monoclinic Al8N4AsP3 (Cm, #8) by TPSSh -> computed E_gap 0.60 eV
PbSnCdSe3 (Imm2) by HSE06 -> computed E_gap 0.36 eV
tetragonal BSb (P4_2/mnm, #136) by HSE06 -> computed E_gap 1.14 eV
tetragonal PtPdAuGa (P4mm, #99) by vdW-DF2 -> computed E_gap 0.00 eV
tetragonal Sc4IrCu3 (I4/mmm, #139), I4/mmm ordering, 42% unlike pairs by HISS -> computed E_gap 0.00 eV
monoclinic Au2Al2SeS3 (C2, #5) by HSEsol -> computed E_gap 2.52 eV
monoclinic La3In4Ge2 (C2/m, #12) by SCAN+rVV10 -> computed E_gap 0.00 eV
triclinic Ag4Zn2SnSiO8 (P1, #1), biaxially strained by -0.8% in the (100) plane by GW (G0W0@r²SCAN) -> computed E_gap 1.48 eV
monoclinic CuTa2W5 (Pm, #6) by HSE06 -> computed E_gap 0.00 eV
tetragonal ScZrTaO6 (P4_2nm, #102), at 5 GPa by r²SCAN -> computed E_gap 3.87 eV
rhombohedral WTeO6 (R-3, #148) by HSE06 -> computed E_gap 3.36 eV
Sr2CaGa2As4 (C2/m) by PBEsol -> computed E_gap 0.00 eV
AlAsSiS (P3m1), +0.5% biaxial strain in the (0001) plane by HSE06+D3 -> computed E_gap 1.92 eV
SrGaAlS4 (P4/nbm) by HSE06 -> computed E_gap 3.72 eV
NiAs-type ScTe (P6_3/mmc, #194), applied [1-100]–[11-20] shear of +1.5% by MS2 -> computed E_gap 0.00 eV
orthorhombic ScHfNO2 (I2_12_12_1, #24) by sX-LDA -> computed E_gap 3.17 eV
trigonal In4Al2P5As (P3m1, #156), biaxially strained by -0.8% in the (0001) plane by HSEsol -> computed E_gap 1.48 eV
orthorhombic Ca2GdIr (Cmcm, #63) by HSE03 -> computed E_gap 0.00 eV
CO2 (P42/mnm) by DD-r²SCANH -> computed E_gap 11.94 eV
In2Al3As3Sb2 (Imm2) by PBEsol -> computed E_gap 0.33 eV
hexagonal TiSiC2 (P6_3mc, #186), applied [0001]–[11-20] shear of +2.4% by HSE06 -> computed E_gap 1.87 eV
tetragonal Rb2NbBr2I4 (I4/mmm, #139) by r²SCAN+rVV10 (remark: doubtful: a missing or small moment may come from starting with too little spin, or none) -> computed E_gap 0.00 eV
hexagonal Ba3Sb2P (P-62m, #189) by LDA -> computed E_gap 0.15 eV
monoclinic C4H9N (P2_1/c, #14), applied [100]–[010] shear of +6.75% by HSE06+D3 (remark: doubtful: the cell may not be fully relaxed) -> computed E_gap 5.60 eV
A15 Cr3Ir by AM05 -> computed E_gap 0.00 eV [lab value: band gap 0 eV (a metal, no gap)]
monoclinic Ni3Al5 (C2/m, #12), biaxially strained by -3% in the (001) plane by r²SCAN -> computed E_gap 0.00 eV
orthorhombic Sr2P2O5 (Immm, #71) by r²SCANh -> computed E_gap 0.54 eV
orthorhombic Rh2GaAs (Pmc2_1, #26) by HSE12 -> computed E_gap 0.00 eV
cubic CoPd (Pm-3m, #221) by GW (G0W0@PBE) -> computed E_gap 0.00 eV [lab value: Pd0.5Co0.5 (alloy): band gap 0 eV (metallic, no gap)]
ZrNb2Si2C5 (P3m1) by HSE06 -> computed E_gap 0.00 eV
trigonal Zr6N6TeS2 (P-31m, #162) by HSEsol -> computed E_gap 1.04 eV
trigonal PbSi5CGe5 (P3m1, #156) by HSE06 -> computed E_gap 0.00 eV